Simulation summary

crystal & symmetry & system & functional & calculated E$_g$^dir [eV] \\
\hline
H2Cd2SiO5 & Imm2 & - & DFT (PBEsol) & 2.359 \\
Al$_4$AsP$_3$ & P$\bar{4}$3m & +1.5% equibiaxial strain in (111) & DFT (PBEsol) & 1.066 \\